First-principles data

cubic WO₃ (tungstia) in Pm-3m, -0.8% biaxial strain in the (111) plane by GGA-PBE → energy difference ΔE with respect to the unstrained lattice 1.810 meV/atom, average in-plane stress (σxx + σyy)/2 (tensile > 0) -2.377 GPa
monoclinic TiZr₂HfO₈ in Cm, +0.75% biaxial strain in the (010) plane by r²SCAN → volume per atom 14 A^3/atom